Calculated properties

- Ti₂HgCl₄ in C2/m, monoclinic, under 2 GPa pressure: rVV10 computed electronic band gap 0.2 eV
- O1-NiO₂, uniaxial [11̄00] strain of -0.8%: mBJ computed electronic band gap 2.4 eV
- LiMgSb in P6₃mc, hexagonal: EV93 computed electronic band gap 1.2 eV
- BSi₂As in I4̄2d, tetragonal, ε_biax = -0.75% in the (001) plane: PBE0 (remark: doubtful) computed electronic band gap 1.3 eV